crystal & symmetry & case & functional & remark & result \\
\hline
RuRh4Al5(110) surface & #123 & slab thickness = 6.3 Å & r2SCAN meta-GGA & - & surface energy 2.2 J/m2 \\
La3InGe & Fmmm & - & r2SCAN meta-GGA & - & theoretical band gap 0.0 eV \\
Ca3Ir2Si4 & C2/m & neutral Ir-on-Ca antisite (15-fold site), 27-atom cell, from the pure elements & DFT (PBEsol) & - & formation energy 2.1 eV \\
YRhPdIn & F-43m & neutral Pd vacancy, 32-atom cell & r2SCAN meta-GGA & - & mean outward shift of the defect site's first shell of neighbours -0.062 Å; largest shift of a host atom 0.141 Å \\
Ti3Pt2Ni & #11 & - & DFT (PBEsol) & - & mean distance from Ti to its 11 nearest neighbours 2.752 Å \\
L12 Ni3Ge & #221 & Sn-on-Ge substitution, 1 out of 8 & WC & doubtful: it includes the strain energy of another functional's geometry & substitution energy 0.7 eV \\
MgLa2MnO6 & #148 & Li-on-Mg substitution, 1 out of 4 & DFT (PBEsol) & - & substitution energy 2.6 eV \\
TiW6 & R-3m & Sc substituting for Ti, 1 in 4 & SevenNet-0 (machine-learned potential) & - & substitution energy 0.9 eV \\
Ni2Cu13 & #2 & - & r2SCAN meta-GGA & - & lattice constant a 4.346 Å; lattice constant b 5.639 Å; lattice constant c 7.542 Å; density 9.271 g/cm³; mean distance to the nearest neighbour 2.495 Å; shortest distance between two atoms 2.477 Å \\
GeBi4Se7 & #164 & Pb-on-Bi substitution (site 2 of 2), 1 out of 12 & r2SCAN meta-GGA & - & theoretical widest gap near the Fermi level 0.435 eV; theoretical gap between filled and empty levels 0.000 eV \\
Cd6SO5 & #146 & - & optB88-vdW & doubtful: it includes the strain energy of another functional's geometry & energy of mixing from CdO and CdS in the P63mc structure 22.38 meV/atom \\
Ca4IrZn & C2/c & - & DFT (PBEsol) & - & lattice constant a 9.100 Å; lattice constant b 13.45 Å; lattice constant c 6.218 Å; density 4.137 g/cm³; mean distance to the nearest neighbour 2.950 Å; β of the conventional cell 118.2 ° \\